Simulation summary

DFT (r2SCAN) gives a (110) slab of yttrium aluminum garnet (Y3Al5O12) a surface energy per unit area of 2.24 J m⁻². r2SCAN+rVV10 gives the (10-11) surface of Mg2Ni3P [R-3m] (no spin) a surface energy per unit area of 1.77 J m⁻². DFT (r2SCAN) predicts that a (11-20) slab of SrCu4As2 [R-3m] has a surface energy per unit area of 0.82 J m⁻². r2SCAN+U+rVV10 gives a (001) slab of LiMo2O4 [Imma] a surface energy per unit area of 1.45 J m⁻². DFT (r2SCAN) predicts that a (211) slab of Ca2ScGaO5 [Ima2] has a surface energy per unit area of 1.31 J m⁻². r2SCAN+rVV10 predicts that a (001) slab of arsenopyrite-type FeAsTe (nonmagnetic calculation) has a surface energy per unit area of 1.29 J m⁻². DFT (r2SCAN) predicts that a (10-12) slab of CaMg2As2 [P-3m1] has a surface energy per unit area of 0.80 J m⁻². r2SCAN+rVV10 predicts that a (11-1) slab of Na3ZrNbSi3O12 [Cc] has a surface energy per unit area of 1.04 J m⁻².